Simulation summary

* MgCdO2 in P4/mmm: PBE+D3 GH 67.03 GPa, VRH Young's modulus 172.2 GPa, E_mix (ref. MgO and CdO, both Fm-3m) 130.6 meV atom⁻¹, νH 0.284, isotropic aggregate VP 6.169 km/s, isotropic aggregate VS 3.385 km/s
* BiSb3Se6, Cd_Sb center (site 1 of 3) in a sheet, 1-in-6 replacement: LDA (remark: doubtful) workfunction 5.87 eV